Calculated properties

β-Si3N4(0001) with 6.0 NH2 and 6.0 NH per nm², reaction N-H* + TiBr4 → N-TiBr3* + HBr (first ligand exchange), 1.50 nm² cell | r²SCAN+rVV10 | highest occupied level of the slab relative to the vacuum level before the reaction: -4.24 eV | E_LUMO − E_vac of the slab before reaction: -0.54 eV | highest occupied level of the slab relative to the vacuum level after the reaction and removal of any gaseous product: -5.16 eV | energy of the slab's lowest unoccupied state relative to the vacuum level after reaction and removal of any gas-phase product: -3.73 eV
pristine (11-20) facet of AlN, reaction GaCl3(g) → GaCl2* + Cl* (dissociative adsorption; GaCl2 goes to the Al atom and Cl to the N atom) at two bonded surface atoms (bare Al and bare N), cell area 1.07 nm² | r²SCAN+rVV10 (remark: its k-points omit Γ, so the gap may be too wide) | highest occupied level of the slab relative to the vacuum level before the reaction: -6.07 eV | E_LUMO − E_vac of the slab before reaction: -2.03 eV
hydroxylated m-HfO2(-111) slab carrying 2.3 terminal OH and 2.3 bridging OH groups per square nanometre, reaction O-H* + ZrBr4 → O-ZrBr3* + HBr (first ligand exchange), cell area 1.31 nm² | r²SCAN+rVV10 | highest occupied level of the slab relative to the vacuum level before the reaction: -7.02 eV | E_LUMO − E_vac of the slab before reaction: -2.18 eV
amorphous InGaZnO4 with 6.9 OH per nm², reaction OH* + EtSH → SEt* + H2O (surface group's replacement), 1.16 nm² cell | r²SCAN+rVV10 (remark: one patch of a glass that a learned potential made) | highest occupied level of the slab relative to the vacuum level before the reaction: -5.86 eV | E_LUMO − E_vac of the slab before reaction: -3.99 eV | outward dipole change Δμ per cell (TS − initial surface): 0.37 e Å